Computed values

LDA gives a freestanding sheet of BiSbTe3 (R3m) (number of layers: 1) an electron effective mass m* of 0.09 m₀.
r2SCAN+D3(BJ) predicts that Bi3SbTe6 (Pm) has an electron effective mass m* of 0.12 m₀.
PBEsol predicts that ordered InSe0.5S0.5 (Pmn21) has an electron effective mass m* of 0.21 m₀.
r2SCAN+rVV10 predicts that Sn2GeSi3N8 (Pm) has an electron effective mass m* of 0.34 m₀.
PBEsol predicts that Hf3GeSi2N8 (Pm) has an electron effective mass m* of 0.40 m₀.
PBE gives Cd3TeSe2 (Cmc21) (remark: doubtful: the gap is so narrow that the bands may be inverted) an electron effective mass m* of 0.04 m₀.
PBEsol predicts that CdZnSiO4 (I212121) has an electron effective mass m* of 0.31 m₀.
PBEsol predicts that ScAl4GaN6 (Cm) has an electron effective mass m* of 0.58 m₀.
PBE gives YInAlN3 (Cm) an electron effective mass m* of 0.34 m₀.
PBE+D3(BJ) gives a sheet of BiSb3Se4Te2 (Pm) (1 layer) an electron effective mass m* of 0.10 m₀.
r2SCAN+D3(BJ) gives brucite-type H2CdO2 an electron effective mass m* of 0.33 m₀.
PBE predicts that BaSrTiSnO6 (I-4) has an electron effective mass m* of 0.57 m₀.
PBE predicts that AlInO3 (R32) has an electron effective mass m* of 0.27 m₀.
r2SCAN+D3(BJ) predicts that ordered SnPtS3.5Se0.5 (Cm) has an electron effective mass m* of 0.52 m₀.
PBEsol gives ScLaBiFeO6 (R3) (remark: not the ground state; doubtful) an electron effective mass m* of 2.79 m₀.
GLLB-SC predicts that a sheet of δ-GaSe (P63mc) (2 layers) has an electron effective mass m* of 0.16 m₀.
r2SCAN gives ordered In0.25Ga0.75Te (I-42m) an electron effective mass m* of 0.33 m₀.
PBE predicts that Li2HfO3 (C2/c) has an electron effective mass m* of 0.72 m₀.
PBEsol predicts that ordered In0.6Al0.2Ga0.2N (Cm) has an electron effective mass m* of 0.07 m₀.
rev-vdW-DF2 predicts that Zn4TeSe3 (P-43m) has an electron effective mass m* of 0.07 m₀.
PBEsol+D3 gives a freestanding sheet of beta-InSe (number of layers: 1) an electron effective mass m* of 0.18 m₀.
LDA gives a freestanding sheet of ordered Sb2S1.5Te1.5 (Cm) (number of layers: 1) an electron effective mass m* of 0.14 m₀.
PBEsol predicts that LuScNi2Sb2 (R3m) (remark: doubtful: the gap is so narrow that the bands may be inverted) has an electron effective mass m* of 0.75 m₀.
LAK gives RbSn4P3O12 (F-43c) an electron effective mass m* of 1.13 m₀.
AM05 gives Cs3KAg4O4 (Imm2) an electron effective mass m* of 0.45 m₀.
rVV10 predicts that AlInGa4N6 (Cmm2) has an electron effective mass m* of 0.12 m₀.
r2SCAN+D3(BJ) predicts that a freestanding sheet of ordered GaTe0.5Se0.5 (P63mc) (3L) (remark: doubtful) has an electron effective mass m* of 0.16 m₀.
LDA gives Al12As9Sb2P (Pm) an electron effective mass m* of 0.18 m₀.
PBE+D3(BJ) predicts that a freestanding sheet of HfSSe (C2/m) (number of layers: 1) has an electron effective mass m* of 0.32 m₀.
PBEsol gives Ga4Al2As5P (P1) an electron effective mass m* of 0.16 m₀.
r2SCAN+D3(BJ) predicts that a freestanding sheet of SnSSe (Pm) (2L) (remark: doubtful) has an electron effective mass m* of 0.35 m₀.
PBE predicts that LaYAl2O6 (R32) (remark: doubtful) has an electron effective mass m* of 1.31 m₀.